Formula; Symmetry; Theory; Result
Zr₃Cu₂AuAl₃; #189; DFT (r2SCAN); "nearest neighbours (Cu–Al) 2.51 Å; nearest neighbours (Au–Al) 2.65 Å; nearest neighbours (Zr–Au) 2.83 Å"
Li3MoCl6; P-31c; r²SCAN+U; "nearest neighbours (Li–Cl) 2.47 Å; nearest neighbours (Mo–Cl) 2.47 Å"
C₈H₁₄INO₂Si; #4; r²SCAN+rVV10; "nearest neighbours (H–C) 1.09 Å; nearest neighbours (C–O) 1.20 Å; nearest neighbours (N–C) 1.33 Å; nearest neighbours (Si–O) 1.80 Å; nearest neighbours (H–I) 2.95 Å"
Au₇In₂Bi; #65; DFT (r2SCAN); "nearest neighbours (Au–In) 2.75 Å; nearest neighbours (Au–Au) 2.77 Å; nearest neighbours (Au–Bi) 3.07 Å"